DFT results

Task: estimate the PET-MAD, by classical dynamics at 300 K result for Pt2MoO7 (space group P21/c) (temperature: 1600).
Answer: linear expansion coefficient α at 300 K from uMLIP molecular dynamics 6.7 ppm/K